Calculated properties

Q: What does r²SCAN+rVV10 give for triclinic C7H7ClO4 in P-1, No. 2?
A: The Bader partial charge averaged over C sites is 0.33 e, the Bader partial charge averaged over H sites is 0.42 e, the Bader partial charge averaged over O sites is -1.24 e and the Bader partial charge averaged over Cl sites is -0.25 e.

Task: estimate the DFT (r2SCAN) result for cubic GeLa6Zn23 in Fm-3m, No. 225.
Answer: Bader partial charge averaged over La sites 1.35 e, Bader partial charge averaged over Zn sites -0.28 e and Bader partial charge averaged over Ge sites -1.65 e

Q: What does DFT (r2SCAN) give for rhombohedral CuIn4Pt2 in R-3m, No. 166?
A: The Bader partial charge averaged over Pt sites is -1.22 e, the Bader partial charge averaged over Cu sites is -0.11 e and the Bader partial charge averaged over In sites is 0.64 e.

Task: estimate the r²SCAN+U+rVV10 result for cubic Cl6CrCs2K in Fm-3m, No. 225.
Answer: Bader partial charge averaged over Cs sites 0.88 e, Bader partial charge averaged over K sites 0.84 e, Bader partial charge averaged over Cr sites 1.68 e and Bader partial charge averaged over Cl sites -0.72 e

Task: estimate the r²SCAN+rVV10 result for orthorhombic Cs2Cu2Se4Zr in C222, No. 21.
Answer: Bader partial charge averaged over Cs sites 0.78 e, Bader partial charge averaged over Cu sites 0.31 e, Bader partial charge averaged over Zr sites 1.82 e and Bader partial charge averaged over Se sites -1.00 e

Task: estimate the r²SCAN+U+rVV10 result for monoclinic Br6CrTi in C2/c, No. 15.
Answer: Bader partial charge averaged over Cr sites 1.49 e, Bader partial charge averaged over Ti sites 1.80 e and Bader partial charge averaged over Br sites -0.55 e

Q: What does DFT (r2SCAN) give for ScAg4 in I4/m?
A: The Bader partial charge averaged over Sc sites is 1.59 e and the Bader partial charge averaged over Ag sites is -0.40 e.

Q: What does r²SCAN+rVV10 give for Ba2ZnUTe5 in Cmc21?
A: The Bader partial charge averaged over Ba sites is 1.41 e, the Bader partial charge averaged over Zn sites is 0.53 e, the Bader partial charge averaged over U sites is 1.77 e and the Bader partial charge averaged over Te sites is -1.02 e.